{"formula": "Au4CaSn3Sr2", "sg": "No. 115", "xc": "DFT (r2SCAN)", "formation enthalpy [eV atom⁻¹]": -0.67}
{"formula": "ordered Ba0.5Sr0.5CuSb", "sg": "No. 164", "xc": "r2SCAN+rVV10", "formation enthalpy [eV atom⁻¹]": -0.83}
{"formula": "La4C7", "sg": "P21/c", "xc": "DFT (r2SCAN)", "formation enthalpy [eV atom⁻¹]": -0.31}
{"formula": "LaO2ScSe", "sg": "No. 63", "xc": "DFT (r2SCAN)", "formation enthalpy [eV atom⁻¹]": -3.27}
{"formula": "Hf4ScZr4", "sg": "No. 139", "xc": "DFT (r2SCAN)", "formation enthalpy [eV atom⁻¹]": 0.07}
{"formula": "Sn6V6Zr", "sg": "No. 191", "xc": "DFT (r2SCAN)", "formation enthalpy [eV atom⁻¹]": -0.24}
{"formula": "CoNiSb4", "sg": "No. 10", "xc": "DFT (r2SCAN)", "formation enthalpy [eV atom⁻¹]": -0.15}
{"formula": "Ga9Mg3Ni2", "sg": "No. 71", "xc": "DFT (r2SCAN)", "formation enthalpy [eV atom⁻¹]": -0.19}
{"formula": "AsTa3", "sg": "No. 82", "xc": "DFT (r2SCAN)", "formation enthalpy [eV atom⁻¹]": -0.38}
{"formula": "Mg2MnNpO8", "sg": "No. 65", "xc": "DFT (r2SCAN)", "formation enthalpy [eV atom⁻¹]": -2.40}
{"formula": "CeClF4Na", "sg": "No. 12", "xc": "DFT (r2SCAN)", "formation enthalpy [eV atom⁻¹]": -3.39}
{"formula": "Rh3Se4", "sg": "No. 2", "xc": "DFT (r2SCAN)", "formation enthalpy [eV atom⁻¹]": -0.45}
{"formula": "(C6H8N4)I2", "sg": "C2/m", "xc": "r2SCAN+rVV10", "formation enthalpy [eV atom⁻¹]": -0.07}
{"formula": "Na6MnO4", "sg": "P63mc", "xc": "r2SCAN+U", "formation enthalpy [eV atom⁻¹]": -1.53}
{"formula": "ZrAsTe", "sg": "Immm", "xc": "DFT (r2SCAN)", "formation enthalpy [eV atom⁻¹]": -1.02}
{"formula": "La8Sb4Te3", "sg": "No. 12", "xc": "r2SCAN+rVV10", "formation enthalpy [eV atom⁻¹]": -1.52}
{"formula": "B3HfTi", "sg": "No. 63", "xc": "DFT (r2SCAN)", "formation enthalpy [eV atom⁻¹]": -0.94}
{"formula": "Y12Co5Ge", "sg": "Immm", "xc": "DFT (r2SCAN)", "formation enthalpy [eV atom⁻¹]": -0.18}
{"formula": "I3InK2", "sg": "No. 71", "xc": "r2SCAN+rVV10", "formation enthalpy [eV atom⁻¹]": -1.28}
{"formula": "Br6In2KTl3", "sg": "No. 12", "xc": "r2SCAN+rVV10", "formation enthalpy [eV atom⁻¹]": -1.01}
{"formula": "Pt5InSi", "sg": "P4/mmm", "xc": "DFT (r2SCAN)", "formation enthalpy [eV atom⁻¹]": -0.60}
{"formula": "CoIr4Ru", "sg": "No. 36", "xc": "DFT (r2SCAN)", "formation enthalpy [eV atom⁻¹]": 0.02}
{"formula": "Ba6Se5Te", "sg": "No. 12", "xc": "r2SCAN+rVV10", "formation enthalpy [eV atom⁻¹]": -2.34}
{"formula": "Ac2CdRuO6", "sg": "P21/c", "xc": "DFT (r2SCAN)", "formation enthalpy [eV atom⁻¹]": -2.49}
{"formula": "Fe2TbZn20", "sg": "No. 227", "xc": "DFT (r2SCAN)", "formation enthalpy [eV atom⁻¹]": -0.11}
{"formula": "Ca4Ni", "sg": "Pm-3m", "xc": "DFT (r2SCAN)", "formation enthalpy [eV atom⁻¹]": 0.00}
{"formula": "FeMg2O3", "sg": "No. 8", "xc": "r2SCAN+U", "formation enthalpy [eV atom⁻¹]": -2.50}
{"formula": "GePdSr", "sg": "No. 14", "xc": "DFT (r2SCAN)", "formation enthalpy [eV atom⁻¹]": -0.80}
{"formula": "LaP2Sc", "sg": "No. 166", "xc": "DFT (r2SCAN)", "formation enthalpy [eV atom⁻¹]": -1.69}
{"formula": "AgZn2Al3", "sg": "Cmc21", "xc": "DFT (r2SCAN)", "formation enthalpy [eV atom⁻¹]": 0.06}
{"formula": "Fe2TaTe3", "sg": "P21/m", "xc": "r2SCAN+rVV10", "formation enthalpy [eV atom⁻¹]": -0.23}
{"formula": "Mg2PdPt", "sg": "No. 139", "xc": "DFT (r2SCAN)", "formation enthalpy [eV atom⁻¹]": -0.83}